Calculated properties

Cu₃S₄Ti (P-43m, no. 215)
functional: DFT-PBEsol
formation energy: -0.67 eV/atom

Ce₃O₈Sn (Pm-3m, no. 221)
functional: MACE-MPA-0 (machine-learned potential)
formation energy: -3.06 eV/atom

MgCa2S3 (Immm)
functional: DFT (LDA)
formation energy: -2.08 eV/atom

In4AlP5 (R3m)
functional: BLYP+D3(BJ)
formation energy: -0.31 eV/atom

Sc4Ag4AlGa3 (Imm2)
functional: r2SCAN+rVV10
formation energy: -0.47 eV/atom

BaAgGaGe2 (I-4m2)
functional: DFT-PBEsol
formation energy: -0.41 eV/atom

Sn4O2F2IBr (Cmm2)
functional: PBEsol+D3
remark: doubtful: it includes the strain energy of another functional's geometry
formation energy: -1.50 eV/atom

CuGa₂Ni₂RuTa₂ (C222, no. 21)
functional: DFT-PBEsol
formation energy: -0.28 eV/atom

LaPt4Pd (P-6m2)
functional: DFT-HSE06
remark: doubtful: it includes the strain energy of another functional's geometry
formation energy: -0.85 eV/atom

Al₂C₄Mo₃W₃ (P3m1, no. 156)
functional: DFT-PBEsol
formation energy: 0.00 eV/atom

BaH₃Sn₃Sr₂Tl₃ (R3, no. 146)
functional: MACE-MPA-0 (machine-learned potential)
formation energy: -0.29 eV/atom

Ba2Ga4Te3Se5 (Pm)
functional: PET-OMat-S (machine-learned potential)
formation energy: -0.97 eV/atom